Computed values

Calculations on an F atom (bonded to Si of the surface) of reacted ClF3 (split into ClF2HO (with OH from the slab, with no bond to the surface) and F (on Si)) on silanol-terminated SiO<sub>2</sub> (α-cristobalite, (101) face) with 4.9 single ≡Si–OH sites per nm² (at a coverage of 0.61/nm²) with r2SCAN on r2SCAN+rVV10 geometries (remark: other products may be lower) yield a Bader charge of F (ground state) of -0.85 e, a Bader charge of F (with the core hole, counting its charge) of -0.02 e and an adsorbate's gain of Bader electrons with the core hole (which overstates the charge transfer) of 0.14. Calculations on an F atom (bonded to Si of the surface) of reacted BF3 (split into BF2 (on Si) and F (on Si)) on bare Si(100) slab with p(2×2) dimer buckling (at a coverage of 0.85/nm²) with r2SCAN on r2SCAN+rVV10 geometries (remark: other products may be lower) yield a Bader charge of F (ground state) of -0.86 e, a Bader charge of F (with the core hole, counting its charge) of -0.06 e and an adsorbate's gain of Bader electrons with the core hole (which overstates the charge transfer) of 0.16. Calculations on a surface F atom (bonded to Si; level with the surface's top heavy atom; one of 9 alike) of β-Si3N4(0001) with 6.0 F and 6.0 NH per nm² with r2SCAN on r2SCAN+rVV10 geometries yield a Bader charge of F (ground state) of -0.86 e and a Bader charge of F (with the core hole, counting its charge) of -0.03 e. Calculations on an F atom (bonded to C) of intact adsorbed CF on bare Ir(111) slab (at a coverage of 0.98/nm²) with r2SCAN on r2SCAN+rVV10 geometries yield a Bader charge of F (ground state) of -0.65 e, a Bader charge of F (with the core hole, counting its charge) of 0.01 e and an adsorbate's gain of Bader electrons with the core hole (which overstates the charge transfer) of 0.77. With r2SCAN on r2SCAN+rVV10 geometries, we obtain for an F atom (in C4F6; bonded to C; F-C 1.35 Å; one of 2 alike) of reacted octafluorocyclobutane (split into C4F6 (on Ti) and 2 × F (on Ti)) on bare TiN(100) (coverage 0.86 per nm²) (remark: other products may be lower) a Bader charge of F (ground state) of -0.65 e. Calculations on an F atom (bonded to Hf, and to Cu of the surface; one of 2 alike) of intact adsorbed HfF4 on bare Cu(111) slab (at a coverage of 1.14/nm²) with r2SCAN on r2SCAN+rVV10 geometries yield a Bader charge of F (ground state) of -0.74 e, a Bader charge of F (with the core hole, counting its charge) of -0.04 e and an adsorbate's gain of Bader electrons with the core hole (which overstates the charge transfer) of 0.40. Calculations on the H-O pair (H<sub>i</sub>–O<sub>F</sub>) in fluorite CaF<sub>2</sub> (charge 0, atom: F with 4 Ca at 2.33 to 2.43 Å and 1 O at 2.69 Å, 2.3 Å from the defect) with r²SCAN yield a Bader charge of F (ground state) of -0.85 e and a change in the Bader charge of F (from the perfect crystal) of 0.00 e. With r²SCAN, we obtain for the Mg-F pair (Mg<sub>Ti</sub>–F<sub>O</sub>) in anatase TiO<sub>2</sub> (charge -1, atom: F with 2 Ti at 2.07 Å, 1 Mg at 2.09 Å and 2 O at 2.52 to 2.53 Å, part of the defect) a Bader charge of F (ground state) of -0.80 e. With r2SCAN on r2SCAN+rVV10 geometries, we obtain for an F atom (bonded to S; one of 5 alike) of intact adsorbed SF6 on hydroxylated monoclinic HfO2(-111), with 2.3 terminal OH and 2.3 bridging OH per nm² (coverage 0.76 per nm²) a Bader charge of F (ground state) of -0.67 e and a range of the initial-state F 1s shifts over the like atoms (highest less lowest) of 0.09 eV. With r²SCAN, we obtain for F migration by the interstitial mechanism in Ru (space group P63/mmc) (at the highest saddle for diffusion along [001], F next to 3 Ru) a Bader charge of F of -0.70 e and a Bader volume of F of 6.6 Å³. Calculations on F on N's site next to Mg on Ga's site in wurtzite GaN (space group P63mc) (charge +1, atom: F with 1 Mg at 2.05 Å and 3 Ga at 2.19 to 2.28 Å, part of the defect) with r²SCAN yield a Bader charge of F (ground state) of -0.85 e. Calculations on an F atom (in F4Mo; bonded to Mo; one of 2 alike) of reacted MoF6 (split into F4Mo (on Si and Ti) and 2 × F (on Ti)) on pristine (001) facet of C54-type TiSi<sub>2</sub> (at a coverage of 0.64/nm²) with r2SCAN on r2SCAN+rVV10 geometries (remark: the thin slab distorts; the surface is metastable, as it has a lower form; other products may be lower) yield a Bader charge of F (ground state) of -0.63 e, a Bader charge of F (with the core hole, counting its charge) of 0.00 e and an adsorbate's gain of Bader electrons with the core hole (which overstates the charge transfer) of 0.78. Calculations on the N-F pair (N<sub>O</sub>–F<sub>O</sub>) in sinoite (Si<sub>2</sub>N<sub>2</sub>O) (charge 0, atom: F with 2 Si at 1.78 Å, part of the defect) with r²SCAN yield a Bader charge of F (ground state) of -0.92 e. Calculations on an F atom (bonded to 3 Mo of the surface; one of 3 alike) of reacted NF3 (split into N (on Mo) and 3 × F (on Mo)) on bare Mo(110) slab (at a coverage of 0.89/nm²) with r2SCAN on r2SCAN+rVV10 geometries (remark: other products may be lower) yield a Bader charge of F (ground state) of -0.74 e, a Bader charge of F (with the core hole, counting its charge) of -0.08 e, an adsorbate's gain of Bader electrons with the core hole (which overstates the charge transfer) of 0.38 and a range of the initial-state F 1s shifts over the like atoms (highest less lowest) of 0.10 eV. Calculations on an F atom (bonded to Si, and to Al of the surface) of intact adsorbed SiMe3F on clean NiAl(110) (at a coverage of 1.08/nm²) with r2SCAN on r2SCAN+rVV10 geometries (remark: the hole is probably overscreened in this small cell) yield a Bader charge of F (with the core hole, counting its charge) of -0.16 e and an adsorbate's gain of Bader electrons with the core hole (which overstates the charge transfer) of 0.21. Calculations on an F atom (bonded to 2 Al of the surface) of reacted XeF2 (split into Xe (with no bond to the surface) and 2 × F (on Al)) on a-Al<sub>2</sub>O<sub>3</sub> (7.2 F/nm²) (at a coverage of 0.90/nm²) with r2SCAN on r2SCAN+rVV10 geometries (remark: one small patch, and a learned potential made the glass; the surface is metastable, as it has a lower form; other products may be lower) yield a Bader charge of F (ground state) of -0.88 e, a Bader charge of F (with the core hole, counting its charge) of -0.05 e and an adsorbate's gain of Bader electrons with the core hole (which overstates the charge transfer) of 0.14. Calculations on an excess fluorine atom in a-Ta<sub>36</sub>Si<sub>14</sub>N<sub>50</sub> (in one cell, at the most stable site, with nearby atoms Ta 2.05, Ta 2.19, N 2.42 Å away) with r²SCAN (remark: a learned potential made the glass) yield a Bader charge of F of -0.77 e, a rough partial volume of F of 2.7 Å³ and a largest displacement of a host atom (one of N) of 0.25 Å. Calculations on an F atom (bonded to 3 Co of the surface; one of 2 alike) of reacted XeF2 (split into Xe (with no bond to the surface) and 2 × F (on Co)) on bare Co(0001) slab (at a coverage of 1.19/nm²) with r2SCAN on r2SCAN+rVV10 geometries (remark: other products may be lower) yield a Bader charge of F (ground state) of -0.70 e, a Bader charge of F (with the core hole, counting its charge) of -0.05 e and an adsorbate's gain of Bader electrons with the core hole (which overstates the charge transfer) of 0.39. Calculations on the Mg-F pair (Mg<sub>Zn</sub>–F<sub>O</sub>) in monoclinic InGaZnO<sub>4</sub> (space group P2/m) (Ga and Zn ordered in rows, charge +1, on the O site with 1 Zn at 1.98 Å and 3 In at 2.15 to 2.17 Å, atom: F with 1 Mg at 2.03 Å and 3 In at 2.34 to 2.36 Å, part of the defect) with r²SCAN yield a Bader charge of F (ground state) of -0.83 e. Calculations on an F atom (in F5W; bonded to W, and to W of the surface; one of 4 alike) of the adsorbed product of the step WF6 → WF5* + F* on bare W(110) slab (at a coverage of 0.88/nm²) with r2SCAN on r2SCAN+rVV10 geometries (remark: the product may have lower forms) yield a Bader charge of F (ground state) of -0.68 e, a Bader charge of F (with the core hole, counting its charge) of -0.04 e, an adsorbate's gain of Bader electrons with the core hole (which overstates the charge transfer) of 0.66 and a range of the initial-state F 1s shifts over the like atoms (highest less lowest) of 0.13 eV. With r2SCAN on r2SCAN+rVV10 geometries, we obtain for an F atom (no bond to the surface; accepting 3 H bonds from N) of reacted HF (split into F (with no bond to the surface) and H (on N)) on AlN(10-10), with one NH2 on each top Al and one H on each top N (coverage 1.08 per nm²) (remark: other products may be lower) a Bader charge of F (ground state) of -0.83 e, a Bader charge of F (with the core hole, counting its charge) of -0.02 e and an adsorbate's gain of Bader electrons with the core hole (which overstates the charge transfer) of 0.20. With r2SCAN on r2SCAN+rVV10 geometries, we obtain for an F atom (bonded to Si of the surface; one of 3 alike) of reacted SF4 (split into FS (on Co and Si) and 3 × F (on Si)) on (111)-oriented CoSi<sub>2</sub> with a bare surface ending in the atomic planes Si, Co, Si (at a coverage of 0.91/nm²) (remark: other products may be lower) a Bader charge of F (ground state) of -0.86 e, a Bader charge of F (with the core hole, counting its charge) of -0.08 e and an adsorbate's gain of Bader electrons with the core hole (which overstates the charge transfer) of 0.31. Calculations on an F atom (in C2F3O2; bonded to C, and to Zr of the surface) of reacted CF3COOH (split into C2F3O2 (on Zr) and H (on O)) on monoclinic ZrO<sub>2</sub>(-111) hydroxylated to 4.5 bridged OH groups/nm² (at a coverage of 0.75/nm²) with r2SCAN on r2SCAN+rVV10 geometries (remark: other products may be lower) yield a Bader charge of F (ground state) of -0.68 e, a Bader charge of F (with the core hole, counting its charge) of 0.04 e and an adsorbate's gain of Bader electrons with the core hole (which overstates the charge transfer) of 0.10. Calculations on the bound F–vacancy pair, with the vacancy on the Al site, in cubic AuAl<sub>2</sub> (space group Fm-3m) (fluorine with 1 Al in its first coordination shell) with r²SCAN yield a Bader charge of F of -0.87 e and a Bader volume of F of 13.2 Å³.